Q: What does r2SCAN+rVV10 give for Fd-3m YPt2(100) on Fm-3m Co(100)?
A: The work of separation is 3.31 J/m², the shortest distance across is 2.50 Å and the contact potential is -0.05 eV.

Q: What does r2SCAN+rVV10 with HSE06 band edges give for a film of tetragonal Cu2HgSiTe4(001) on rock-salt MgO(100)?
A: The valence offset (film less substrate) is 2.61 eV and the conduction offset (film less substrate) is -3.39 eV.

Task: estimate the r2SCAN with HSE06 band edges result for crystalline Ta3Ti on amorphous ZrO2 with 4.5 O/nm² between them (remark: a learned potential made the glass; doubtful).
Answer: hole barrier 4.102 eV

Task: estimate the r2SCAN+rVV10 result for a monoclinic As2S3(010)/tetragonal MnF2(100) junction.
Answer: work of separation 0.28 J/m², shortest distance across 2.80 Å and interface dipole -0.50 eV

Task: estimate the r2SCAN+rVV10 result for a cubic Pd3Sn(110)/α-V2C(010) junction.
Answer: work of separation 3.77 J/m², shortest distance across 2.04 Å and contact potential 0.67 eV

Task: estimate the r2SCAN+rVV10 result for the NiAl(110)/ZrSi(210) interface.
Answer: work of separation 2.78 J/m², work of adhesion (at most twice the metal's surface energy) 2.78 J/m², contact angle 67 degrees and spacing 1.76 Å

Q: What does HSE06 + spin-orbit coupling give for the InAs/Hg0.3125Zn0.6875Se0.75Te0.25 heterojunction on a (110) Cd0.0625Mg0.9375Se substrate (remark: this method failed a lab check: barrier for electrons)?
A: The electron barrier from the first layer into the second is 0.187 eV.

Q: What does r2SCAN+rVV10 give for a tetragonal Zr3GeO8(101)/tetragonal TiAl(101) junction (remark: this method missed its lab check)?
A: The static permittivity of the film's bulk crystal along the normal is 24.4 and the electronic permittivity of the film's bulk crystal along the normal is 4.86.

Q: What does r2SCAN with HSE06 band edges give for crystalline Ag3Ta on amorphous Al2O3 with 4.5 O/nm² between them (remark: a learned potential made the glass; doubtful)?
A: The hole barrier is 3.565 eV.

Q: What does r2SCAN with HSE06 band edges give for a film of crystalline MoVN2 on a-ZrO2, with 4.5 interfacial O atoms per nm² (remark: a learned potential made the glass; doubtful)?
A: The hole barrier is 3.038 eV.

Task: estimate the r2SCAN result for crystalline Zr3WC4 on amorphous HfO2 with 2 O/nm² between them (remark: a learned potential made the glass).
Answer: work function of the parted electrode 5.171 eV and unrelaxed work of separation 3.355 J/m²

Q: What does r2SCAN+rVV10 with HSE06 band edges give for a cubic HfC(100)/PbFCl-type CaHBr(001) Schottky contact (remark: this method failed a lab check: a barrier's change between two metals on one substrate)?
A: The electron barrier is 1.66 eV and the hole barrier is 3.49 eV.